DFT results

Ba2SrTi3O9 in Cmmm, no. 65 by PBEsol → longest O–X distance (X = first-shell neighbor) 1.997 angstrom